crystal & space group & functional & remark & r2SCAN energy of CO$_2$ fragments coadsorbed on neighboring sites [eV] \\
\hline
(112) HfCuGe$_2$ surface & P4/nmm, #129 & r²SCAN & on (112), C next to Hf, O to Cu and Hf & -1.51 \\